Calculations on ordered Ba0.5Ca0.5FCl (space group P4mm, No. 99) ([001] axis strained uniaxially by -1.6%) with DFT-LDA yield an ε(0) of 10.9.
Calculations on KNbS3 (space group R3m) with DFT (PBEsol) yield an ε(0) of 37.8.
With PBE+D3(BJ), we obtain for LiBiO2 (space group P4mm, No. 99) ((100) in-plane biaxial strain of +3%) an ε(0) of 19.3.
Experiment gives unstrained SiC (3C, F-43m) a static permittivity of 9.7 (298 K). Calculations on 3C-silicon carbide (space group F-43m, No. 216) (+3% biaxial strain parallel to (110), zero out-of-plane strain) with DFT (PBEsol) yield an ε(0) of 10.8.